DFT results

crystal; space group; method; remark; top zone-centre optical mode [1/cm]
Sr4PbS5; I4/mmm; PET-OMAD-S (machine-learned potential); without LO-TO splitting; 254
CsAgSnCl6; P312; LDA; without LO-TO splitting; 289
Cs2NiBr5; I4mm; SevenNet-l3i5 (machine-learned potential); without LO-TO splitting; 213
PtAu4; I4/m; PET-OMAD-S (machine-learned potential); without LO-TO splitting; 142